Computed values

Ag3Sb (Pmmn, orthorhombic); rSCAN; density of electronic states g(E) within roughly 0.2 eV on either side of the Fermi level: 0.194 states/eV per atom
TiRhAl6 (P4/mmm); optB88-vdW; density of electronic states g(E) within roughly 0.2 eV on either side of the Fermi level: 0.276 states/eV per atom
Au2Ge2Y (I4/mmm, tetragonal), pressurized to 3 GPa; DFT (LDA); density of electronic states g(E) within roughly 0.2 eV on either side of the Fermi level: 0.240 states/eV per atom
AgBaInMg2 (I4mm, tetragonal); SOGGA; density of electronic states g(E) within roughly 0.2 eV on either side of the Fermi level: 0.763 states/eV per atom
NiRhRuTa (Pmmm, orthorhombic); DFT (LDA); density of electronic states g(E) within roughly 0.2 eV on either side of the Fermi level: 0.856 states/eV per atom; Fermi velocity averaged over the Fermi surface: 3.509 10⁵ m/s
OZr3 (P6322, hexagonal); DFT (LDA); density of electronic states g(E) within roughly 0.2 eV on either side of the Fermi level: 0.731 states/eV per atom
Ag2CoInPd (P3m1, trigonal), +1.6% equibiaxial strain in (0001); DFT-r2SCAN; density of electronic states g(E) within roughly 0.2 eV on either side of the Fermi level: 0.493 states/eV per atom; spin polarization near EF: -26.27 %; highest spin magnetic moment among all atomic sites: 2.104 μ_B; total energy per atom referenced to zero strain: 4.577 meV atom⁻¹; direction-averaged in-plane stress σip (positive for tension): 2.456 GPa
AlSi2SrZn2 (P-3m1, trigonal); DFT-PBEsol; density of electronic states g(E) within roughly 0.2 eV on either side of the Fermi level: 0.294 states/eV per atom; unscreened plasma energy averaged over polarisation directions: 6.346 eV; Drude plasma frequency for light polarized in the basal plane: 7.321 eV; Drude plasma frequency for light polarized along c: 3.688 eV; direction-averaged ρλ: 12.97 10⁻¹⁶ Ω m²; ab-plane ρ × λ: 10.22 10⁻¹⁶ Ω m²
B5P3BiSb (R3m); DFT (LDA); density of electronic states g(E) within roughly 0.2 eV on either side of the Fermi level: 0.073 states/eV per atom
ordered Cu3Sn0.5Ge0.5 (P-6m2, hexagonal); LDA (VWN); density of electronic states g(E) within roughly 0.2 eV on either side of the Fermi level: 0.274 states/eV per atom
CuMoZn (P4mm, tetragonal), constrained to the MoIrZn lattice; MS1; density of electronic states g(E) within roughly 0.2 eV on either side of the Fermi level: 0.429 states/eV per atom
Cu2LaNi3 (P6/mmm, hexagonal), (0001) plane strained biaxially by +2.4%, remaining dimensions unchanged; DFT-r2SCAN; density of electronic states g(E) within roughly 0.2 eV on either side of the Fermi level: 0.572 states/eV per atom; total energy per atom referenced to zero strain: 14.86 meV atom⁻¹; direction-averaged in-plane stress σip (positive for tension): 6.495 GPa
A15 GeTa3 (Pm-3n, cubic); DFT-r2SCAN; density of electronic states g(E) within roughly 0.2 eV on either side of the Fermi level: 1.012 states/eV per atom
Sr2TiNbO6 (I4/m), +2% uniaxial strain along [110]; AM05; density of electronic states g(E) within roughly 0.2 eV on either side of the Fermi level: 0.212 states/eV per atom
AsHg2P2Pb2Sb (C2, monoclinic), constrained to the Cd2Pb2AsP2Sb lattice; r2SCAN+rVV10; density of electronic states g(E) within roughly 0.2 eV on either side of the Fermi level: 0.087 states/eV per atom
Ge3LaMg4 (P4/mmm, tetragonal); MS1; density of electronic states g(E) within roughly 0.2 eV on either side of the Fermi level: 0.314 states/eV per atom
PtSr2Zn (R3m, rhombohedral); DFT-PBEsol; density of electronic states g(E) within roughly 0.2 eV on either side of the Fermi level: 0.588 states/eV per atom; Fermi velocity averaged over the Fermi surface: 4.842 10⁵ m/s; Voigt–Reuss–Hill shear modulus: 10.54 GPa; polycrystalline Young's modulus (Hill): 27.98 GPa; stiffness matrix element C11: 66.73 GPa; stiffness matrix element C12: 36.58 GPa
L12 AgCu3, constrained to the PdCu3 lattice; mBEEF; density of electronic states g(E) within roughly 0.2 eV on either side of the Fermi level: 0.315 states/eV per atom
TiNb (I4/mmm); DFT-r2SCAN; density of electronic states g(E) within roughly 0.2 eV on either side of the Fermi level: 1.687 states/eV per atom
GeMo2SiTa2 (P4mm, tetragonal); DFT-r2SCAN; density of electronic states g(E) within roughly 0.2 eV on either side of the Fermi level: 0.668 states/eV per atom; unscreened plasma energy averaged over polarisation directions: 4.482 eV; Drude plasma frequency for light polarized in the basal plane: 5.136 eV; Drude plasma frequency for light polarized along c: 2.744 eV; direction-averaged ρλ: 11.43 10⁻¹⁶ Ω m²; ab-plane ρ × λ: 9.108 10⁻¹⁶ Ω m²
CuGeHf (P63/mmc, hexagonal); SOGGA; density of electronic states g(E) within roughly 0.2 eV on either side of the Fermi level: 0.349 states/eV per atom
HfSnTe4 (C2/m); HSE06+D3(BJ) (remark: doubtful); density of electronic states g(E) within roughly 0.2 eV on either side of the Fermi level: 0.323 states/eV per atom
Cu3Mg5 (Cmmm, orthorhombic); rev-vdW-DF2; density of electronic states g(E) within roughly 0.2 eV on either side of the Fermi level: 0.298 states/eV per atom
HfSi2V2Zr (I4mm, tetragonal), constrained to the HfZrNb2Si2 lattice; DFT-r2SCAN; density of electronic states g(E) within roughly 0.2 eV on either side of the Fermi level: 0.554 states/eV per atom
Ru3Si2W (P4/mmm, tetragonal); DFT-PBEsol; density of electronic states g(E) within roughly 0.2 eV on either side of the Fermi level: 0.378 states/eV per atom; Voigt–Reuss–Hill shear modulus: 141.0 GPa; polycrystalline Young's modulus (Hill): 365.9 GPa; stiffness matrix element C11: 559.4 GPa; stiffness matrix element C12: 140.8 GPa; stiffness matrix element C13: 206.5 GPa
B6HfTa2 (P6/mmm, hexagonal); WC; density of electronic states g(E) within roughly 0.2 eV on either side of the Fermi level: 0.256 states/eV per atom
Mo8Ta (I4/mmm, tetragonal), pressurized to 3 GPa; WC; density of electronic states g(E) within roughly 0.2 eV on either side of the Fermi level: 0.528 states/eV per atom
Sn2Sr (P-3m1, trigonal); vdW-DF2; density of electronic states g(E) within roughly 0.2 eV on either side of the Fermi level: 0.093 states/eV per atom; Voigt–Reuss–Hill shear modulus: 16.19 GPa; polycrystalline Young's modulus (Hill): 41.27 GPa; stiffness matrix element C11: 58.46 GPa; stiffness matrix element C12: 22.24 GPa; stiffness matrix element C13: 19.71 GPa
RuSi2 (I4/mcm, tetragonal), constrained to the CoSi2 lattice; OFR2; density of electronic states g(E) within roughly 0.2 eV on either side of the Fermi level: 0.581 states/eV per atom
Cd5SeTe4 (R-3m); MVS; density of electronic states g(E) within roughly 0.2 eV on either side of the Fermi level: 0.148 states/eV per atom
AsGa2In2N3 (Pmm2, orthorhombic); DFT-HSE06; density of electronic states g(E) within roughly 0.2 eV on either side of the Fermi level: 0.083 states/eV per atom
Ca2Cu3Sn (R-3m, rhombohedral); DFT-HSE06; density of electronic states g(E) within roughly 0.2 eV on either side of the Fermi level: 0.366 states/eV per atom